calcium gallium arsenide CaGa2As2 (R-3m, no. 166), (11-20) facet, d_slab = 4.0 Å; DFT (PBE); surface energy 0.5 J/m²
zirconium titanium nitride ZrTi2N3 (P-3m1, no. 164), (10-10) facet, d_slab = 8.0 Å; DFT (PBE); work function 4.0 eV
yttrium niobium oxide YNbO4 (P2/c, no. 13); SevenNet-l3i5 (machine-learned potential); lowest optical phonon at the zone centre (negative if imaginary) 122.8 cm⁻¹
rock-salt CaTe, (001) facet, d_slab = 15.7 Å; WC; ionization potential 4.5 eV
molybdenum nitride Mo2N (R-3m, no. 166); DFT (PBEsol); density of states within about 0.2 eV of the Fermi level 0.563 states/eV per atom; mean Fermi velocity 4.146 10⁵ m/s
KCaCO3F (P-6m2, no. 187), (11-20) facet, d_slab = 7.7 Å; HSE06@PBE; ionization potential 7.1 eV
ScNbSi4 (I4/mmm), neutral Nb vacancy, 24-atom cell; DFT (PBEsol); mean outward shift of the defect site's first shell of neighbours -0.031 Å; largest shift of a host atom 0.034 Å
intermetallic RuPt (P-6m2, no. 187), (11-20) facet, d_slab = 8.2 Å; r2SCAN+rVV10; work function 5.1 eV